{"compound": "rhombohedral SnGe2Si3N8", "space_group": "R-3m, no. 166", "system": "point defect O_N (next to 1 Ge and 3 Si), 1 out of 16", "method": "SCAN", "remark": "doubtful: it includes the strain energy of another functional's geometry", "substitution energy [eV]": -1.6}